DFT results

β-Si3N4(0001) with 6.0 NH2 and 6.0 NH per nm², band of the free N-H stretch of hydrogen-bonded NH2 bonded to Hf and Si (the lower in wavenumber of 2 such; one mode per cell) at the reacting site after the step N-HfCl(NH2)2* + NH3 → N-Hf(NH2)3* + HCl (earlier: HfCl4 binds at N-H and loses Cl as HCl, then NH3 replaces the grafted group's Cl with NH2, releasing HCl (twice)), 1.5 nm² cell / r2SCAN+rVV10 (remark: the product may have lower forms) / mean length of the stretching bonds 1.018 Å / Cartesian force constant between the bond's two atoms (along the bond) 39.4 eV/Å²
α-cristobalite SiO2(101) with 4.9 single silanols per nm², band of the Si-O stretch of O bonded to Si and Zn (mixed with the Zn-O stretch of O bonded to Si and Zn; one mode per cell) at the reacting site before the step Zn-O-H* + Hf(NMe2)4 → Zn-O-Hf(NMe2)3* + HNMe2 (earlier: ZnMe2 binds at O-H and loses Me as CH4, then H2O replaces the grafted group's Me with OH, releasing CH4), 1.6 nm² cell / r2SCAN+rVV10 / mean length of the stretching bonds 1.587 Å / Cartesian force constant between the bond's two atoms (along the bond) 32.7 eV/Å² / share of the named motion in the band 78 %
a-InGaZnO4 terminated by OH at an areal density of 6.9 nm⁻², band of the O-H stretch of OH bonded to Ga and In (one mode per cell) at the reacting site before the step O-H* + WF6 → O-WF5* + HF, computational cell 1.2 nm² in area / rev-vdW-DF2 (remark: one small patch, and a learned potential made the glass) / mean length of the stretching bonds 0.975 Å
surface-hydroxylated α-Al2O3(0001) with bridge-bonded OH at an areal density of 15.3 nm⁻², band of the Mo-O stretch of O bonded to Al and Mo (one mode per cell) at the reacting site after the step O-MoF5* + H2O → O-MoF4(OH)* + HF (earlier: MoF6 binds at O-H and loses F as HF), computational cell 1.4 nm² in area / r2SCAN+rVV10 (remark: the product may have lower forms) / mean length of the stretching bonds 1.752 Å / Cartesian force constant between the bond's two atoms (along the bond) 33.7 eV/Å² / share of the named motion in the band 77 %
otherwise H-terminated Si(001)-2×1, band of the symmetric C-H stretch of CH3 bonded to Si (one mode per cell) at the reacting site after the step SiH3CH3(g) → SiH3* + CH3* (at the two atoms of one dimer (bare Si and bare Ge)), computational cell 2.4 nm² in area / rev-vdW-DF2 (remark: the product may have lower forms) / mean length of the stretching bonds 1.103 Å
hydroxylated monoclinic HfO2(-111) slab carrying 2.3 bridging and 2.3 terminal OH groups per square nanometer, band of the Si-O stretch of O bonded to Hf and Si (one mode per cell) at the reacting site after the step O-H* + SiMe3Cl → O-SiMe3* + HCl, computational cell 1.3 nm² in area / PBEsol (remark: the product may have lower forms) / mean length of the stretching bonds 1.652 Å
OH/H-terminated AlN(10-10) (one OH on each surface Al, one H on each surface N), band of the symmetric Hf-N stretch of N bonded to two C and Hf (mixed with the rock of CH3 bonded to N; symmetric N-C stretch of CH3 bonded to N; one mode per cell) at the reacting site after the step O-H* + Hf(NMe2)4 → O-Hf(NMe2)3* + HNMe2, computational cell 0.9 nm² in area / PBEsol (remark: the product may have lower forms) / mean length of the stretching bonds 2.055 Å
Ru(0001), with a quarter layer of O in hcp hollows (2×2), band of the antisymmetric In-C stretch of CH3 bonded to In (one mode per cell) at the reacting site after the step InMe3 → InMe2* + Me*, 1.0 nm² cell / PBEsol (remark: another conformer than in r2SCAN+rVV10; the product may have lower forms) / mean length of the stretching bonds 2.119 Å
Ir(111) with no preadsorbed species, band of the symmetric Si-C stretch of CH3 bonded to Si (one mode per cell) at the reacting site before the step SiMe3* → SiMe2* + Me* (earlier: SiMe3(NMe2) dissociates at its bond to NMe2), computational cell 1.0 nm² in area / PBEsol / mean length of the stretching bonds 1.890 Å
bare Al(111), band of the C-H stretch of CH bonded to Al and two C (mixed with the C-H stretch of CH bonded to two C; one mode per cell) at the reacting site after the step RuCp2 → Ru(C5H5)* + C5H5*, 1.1 nm² cell / PBEsol (remark: the product may have lower forms) / mean length of the stretching bonds 1.095 Å